Simulation summary

With DFT (r2SCAN), we obtain for W2Mo [C2/m] a mean Bader charge (W) of -0.05 e and a mean Bader charge (Mo) of 0.10 e.